Calculated properties

Task: estimate the optB88-vdW result for Ir4ScMg [F-43m, cubic].
Answer: density of states within about 0.2 eV of the Fermi level 0.915 states/eV per atom

Task: estimate the HSE06 hybrid DFT result for Ge10SiC [Cm, monoclinic] (at p = 1 GPa).
Answer: computed band gap 0.0 eV

Task: estimate the HISS result for C10H6B2F4N4 [C2/m, monoclinic] (at p = 6 GPa).
Answer: computed smallest direct gap 5.208 eV and hole mass (harmonic mean over directions) 4.339 m_e

Task: estimate the DFT (PBEsol) result for MgCo2In [P4/mmm].
Answer: density 7.716 g/cm³, mean distance to the nearest neighbour 2.619 Å, lattice constant a 4.245 Å, lattice constant c 3.069 Å and mean distance from the In site to its 14 nearest neighbours 2.793 Å